DFT results

1. Tb2Fe3Al in R-3m, rhombohedral: r2SCAN width of the hyperbolic range of photon energy 0.00 eV, chroma C* 1, lightness L* 80, redness a* -1, yellowness b* 0.0, least plasma energy over polarisations 1.77 eV
2. Ta4MoC4 in I4/m, tetragonal: r2SCAN width of the hyperbolic range of photon energy 0.00 eV, chroma C* 3, lightness L* 78, redness a* 0.00, yellowness b* 3, least plasma energy over polarisations 3.37 eV
3. Mn5GeB2 in I4/mcm: r2SCAN width of the hyperbolic range of photon energy 0.00 eV, chroma C* 5, lightness L* 78, redness a* 0.00, yellowness b* 5, least plasma energy over polarisations 2.42 eV
4. La2ZnBi4 in P-4m2: r2SCAN width of the hyperbolic range of photon energy 0.14 eV, chroma C* 3, lightness L* 74, redness a* 1, yellowness b* -3, least plasma energy over polarisations 2.11 eV
5. LaTlSn2 in P4/mmm, tetragonal: r²SCAN+rVV10 width of the hyperbolic range of photon energy 0.00 eV, chroma C* 4, lightness L* 86.5, redness a* 2, yellowness b* 4, least plasma energy over polarisations 4.66 eV
6. Ni5Ge3 in C2/c, monoclinic: r2SCAN width of the hyperbolic range of photon energy 0.00 eV, chroma C* 10, lightness L* 75, redness a* 2, yellowness b* 10, least plasma energy over polarisations 3.22 eV
7. Sc3CoSi2 in Pnma, orthorhombic: r2SCAN width of the hyperbolic range of photon energy 0.00 eV, chroma C* 3, lightness L* 75.3, redness a* 0.00, yellowness b* 3, least plasma energy over polarisations 1.22 eV
8. LiHg3 in P6_3/mmc, hexagonal: r2SCAN width of the hyperbolic range of photon energy 0.00 eV, lightness L* 89.6, ratio of the second-greatest to the greatest of the three principal plasma energies 0.81, share of sunlight that a flat surface absorbs 25 %, transmittance of daylight through a film 200 nm thick 0.00 %, plasmonic quality −ε1/ε2 at 555 nm 1.17
9. Lu3NiGa5 in P-62m, hexagonal: r2SCAN width of the hyperbolic range of photon energy 0.00 eV, chroma C* 5, lightness L* 79, redness a* 3, yellowness b* 3, least plasma energy over polarisations 3.02 eV
10. Y4BSe3 in R-3m, rhombohedral: r2SCAN width of the hyperbolic range of photon energy 0.00 eV, chroma C* 14, lightness L* 63, redness a* 5, yellowness b* 13, least plasma energy over polarisations 2.27 eV
11. Ti3P in P4_2/n, tetragonal: r2SCAN width of the hyperbolic range of photon energy 0.00 eV, chroma C* 4, lightness L* 78, redness a* -1, yellowness b* 3.7, least plasma energy over polarisations 1.35 eV
12. Ca2Ni2Cu in Immm: r2SCAN width of the hyperbolic range of photon energy 0.00 eV, chroma C* 1, lightness L* 76, redness a* 1, yellowness b* -1, least plasma energy over polarisations 3.41 eV
13. NdMgCu4 in F-43m, cubic: r2SCAN width of the hyperbolic range of photon energy 0.00 eV, chroma C* 7, lightness L* 82, redness a* 2, yellowness b* 7, least plasma energy over polarisations 4.39 eV
14. VCrB4 in P6/mmm: r2SCAN width of the hyperbolic range of photon energy 0.00 eV, chroma C* 5, lightness L* 78, redness a* 4, yellowness b* 4, least plasma energy over polarisations 3.10 eV
15. Nb3Mo3AlSn in R3, rhombohedral: r²SCAN+rVV10 width of the hyperbolic range of photon energy 0.00 eV, chroma C* 2, lightness L* 80, redness a* 1, yellowness b* -2, least plasma energy over polarisations 1.91 eV
16. Na2Sr2Ag15 in R-3m: r2SCAN width of the hyperbolic range of photon energy 0.00 eV, chroma C* 4, lightness L* 93.7, redness a* 0.00, yellowness b* 3, least plasma energy over polarisations 5.53 eV